Calculations on InAs (F-43m) (in biaxial tension in (100), equal strains in the plane, free along its normal) with HSE06 on r2SCAN geometries (remark: not checked against measurements) yield an ideal biaxial strength estimated at the r2SCAN peak strain of 9.08 GPa.